DFT results

At the r2SCAN+rVV10 level, SnGe6Si (#82) shows a formation energy from the elements of 0.03 eV per atom.